{"formula": "Mg–Si pair (neutral atoms, isolated)", "case": "lowest electronic state found, spin-unrestricted", "xc": "scalar-relativistic r²SCAN", "N_α − N_β at R = 0.1 Å": 2, "N_α − N_β at R = 0.125 Å": 2, "N_α − N_β at R = 0.15 Å": 2, "N_α − N_β at R = 0.2 Å": 0.00, "N_α − N_β at R = 0.25 Å": 0.00, "N_α − N_β at R = 0.3 Å": 0.00}
{"formula": "As–Pd pair (neutral atoms, isolated)", "case": "lowest electronic state found, spin-unrestricted", "xc": "scalar-relativistic r²SCAN", "N_α − N_β at R = 1.4 Å": 3, "N_α − N_β at R = 1.5 Å": 3, "N_α − N_β at R = 1.6 Å": 1, "N_α − N_β at R = 1.8 Å": 1, "N_α − N_β at R = 2 Å": 3, "N_α − N_β at R = 2.2 Å": 3}
{"formula": "Fe–Pd pair (neutral atoms, isolated)", "case": "lowest electronic state found, spin-unrestricted", "xc": "scalar-relativistic r²SCAN", "N_α − N_β at R = 0.3 Å": 2, "N_α − N_β at R = 0.35 Å": 2, "N_α − N_β at R = 0.4 Å": 2, "N_α − N_β at R = 0.45 Å": 2, "N_α − N_β at R = 0.5 Å": 2, "N_α − N_β at R = 0.6 Å": 2}
{"formula": "an isolated pair of neutral Ca and La atoms", "case": "lowest electronic state found, spin-unrestricted", "xc": "scalar-relativistic MP2", "remark": "unlike r2SCAN's", "N_α − N_β at R = 0.4 Å": 3, "N_α − N_β at R = 0.45 Å": 3, "N_α − N_β at R = 1.4 Å": 3, "N_α − N_β at R = 2 Å": 1, "N_α − N_β at R = 2.6 Å": 1}